First-principles data

## Ti₃NTe (Cmcm, No. 63)
optPBE-vdW results
density of states within about 0.4 eV of the Fermi level: 0.730 states/eV per atom

## Ti₈Si₄CdSb₁₁ (Imm2, No. 44)
DFT (PBEsol) results
density of states within about 0.4 eV of the Fermi level: 0.468 states/eV per atom

## La₂IrNi₄Sb₃ (P4̄m2, No. 115), tin atom occupying an antimony lattice site (SnSb) (4-fold site), doped with 16.7% tin
DFT (PBEsol) results
density of states within about 0.4 eV of the Fermi level: 0.897 states/eV per atom

## Ti₇C₂N₅ (R3̄m, No. 166)
HSE12 results
density of states within about 0.4 eV of the Fermi level: 0.257 states/eV per atom